Computed values

At the HSE level, Cd7S5Te2 in R3m shows an electron effective mass of 0.14 m_e.
According to r²SCAN, LuInW2O8 in P-3m1 (remark: doubtful) has an electron effective mass of 1.29 m_e.
According to GGA-PBEsol, ordered Ge0.9Si0.1 in I-4 (remark: doubtful: the gap is so narrow that the bands may be inverted) has an electron effective mass of 0.11 m_e.
According to GGA-PBEsol, CsYSe2 in P-3m1 has an electron effective mass of 0.46 m_e.
According to HISS+SOC, Rb5NaC2O6F2 in Pm has an electron effective mass of 0.62 m_e.
At the GGA-PBEsol level, Rb3Cs3H3Br2Cl in Cm shows an electron effective mass of 0.48 m_e.
According to r2SCAN+D3(BJ), ordered Si0.5Ge0.5N in Pmn21 has an electron effective mass of 0.43 m_e.
At the r2SCAN+rVV10 level, W2STe2Se in Cm shows an electron effective mass of 0.50 m_e.
According to r2SCAN+D3(BJ), NaLiCdSiS2Se2 in P1 has an electron effective mass of 0.25 m_e.
At the GGA-PBEsol level, Al4CdAs4Se in R3m (remark: doubtful) shows an electron effective mass of 0.10 m_e.
At the GGA-PBEsol level, InAuS2 in R-3m shows an electron effective mass of 0.19 m_e.
According to AK13, In5GaAs6 in P31m has an electron effective mass of 0.05 m_e.
According to GGA-PBEsol, Ca2SbF in Pmmn (remark: doubtful) has an electron effective mass of 0.21 m_e.
At the r2SCAN+D4 level, Cu2SiSe3 in Cmc21 shows an electron effective mass of 0.14 m_e.
At the LDA (VWN) level, AgCuAl2O4 in P-6m2 shows an electron effective mass of 0.74 m_e.
According to rev-vdW-DF2, TiLi2I6 in R-3 (remark: doubtful) has an electron effective mass of 1.65 m_e.
According to r²SCAN, Zn2CaO3 in P31m has an electron effective mass of 0.27 m_e.
At the r²SCAN level, Zn4MgS3Te2 in Imm2 shows an electron effective mass of 0.19 m_e.
According to optPBE-vdW, Cd3Zn2SeS4 in Cm has an electron effective mass of 0.12 m_e.
According to r²SCAN, BiLaO2Cl2 in P4mm has an electron effective mass of 0.34 m_e.
According to GGA-PBEsol, MgPb2SSe2 in Imm2 has an electron effective mass of 0.20 m_e.
According to r²SCAN, LiGaS2 (lithium thiogallate) in P-4m2 has an electron effective mass of 0.26 m_e.
According to DFT-LDA, MgZn3CdTe5 in P1 has an electron effective mass of 0.09 m_e.
At the GGA-PBEsol level, MoK3O3F3 in R3 shows an electron effective mass of 2.85 m_e.
According to r²SCAN, RhZrLiSi in F-43m has an electron effective mass of 0.45 m_e.
At the WC level, SrMgS2 in P4/mmm shows an electron effective mass of 0.19 m_e.
According to r2SCAN+rVV10, Zn3Cd2SSe4 in R3m has an electron effective mass of 0.12 m_e.
According to r2SCAN+D3(BJ)-ATM, ScAsO3 in R3m has an electron effective mass of 1.12 m_e.
At the r²SCAN level, HfSn3S4Se4 in P3m1 shows an electron effective mass of 0.45 m_e.
According to DFT-LDA, YNa2KCl6 in R3 (remark: doubtful) has an electron effective mass of 4.16 m_e.
At the PBEsol+D3(BJ) level, Bi3AgO6 in P2/m (remark: doubtful) shows an electron effective mass of 5.02 m_e.
According to TASK, SiTiN2O in I4mm (remark: doubtful) has an electron effective mass of 0.98 m_e.